Calculated properties

Calculations on WMoC (P31m) with DFT (r2SCAN) yield a bulk modulus B0 of 333 GPa.
With r2SCAN+U, we obtain for Sm2Mn3O8 (C2/m) a mean atomic volume of 12.6 Å3/atom.
With DFT (r2SCAN), we obtain for LiPdF4 (I4_1md) a maximum altermagnetic spin splitting of 0.19 eV, an average AM spin splitting of 0.022 eV and an energy gain of the most stable altermagnetic configuration over the lowest non-altermagnetic one of 1.1 meV per magnetic atom.
Calculations on RhAs2 (Pa-3) with DFT (r2SCAN) yield a ρ_calc of 7.95 g/cm3, an energy relative to the most stable decomposition products of 158 meV per atom, an atomisation energy per atom of 4.14 eV/atom and a DOS(EF) of 0.82 per eV per atom. When RhAs2 (CoSb2 type, P21/c) is measured, the density is 8.15 g/cm³ (X-ray density, X-ray diffraction).